Compound	Symmetry	Method	Atomic volume [Å³/atom]
RbCaSbBr6	P312	MACE-MPA-0+D3(BJ) (machine-learned potential)	38.1